## (10-12) GdCuO2 surface (P63/mmc, hexagonal), outermost layer a half layer of O, subsurface a half layer of O and CuO
r2SCAN meta-GGA results
surface formation energy: 1.1 J m-2

## V3CP (Cmcm), (130) surface, ending in P over V
r2SCAN meta-GGA results
surface formation energy: 1.5 J m-2